Calculated properties

When the second transition state in the aqueous oxidation of the Si-Ge bond of Si(GeH3)(OH)2-GeH3 (a cluster model of SiGe) by HO2⁻ (1 further explicit water, etchant at 1 mol/L, multistep oxidation; at this point: Ge-O forms, Si-Ge breaks, O-O breaks and H transfer) is calculated with ωB97M-V/SMD//B3LYP-D4, the Si–Ge(leaving group) Wiberg bond index is 0.66, the central Si atomic charge (IAO) is 1.34 e and the leaving Ge atom charge (IAO) is 0.10 e.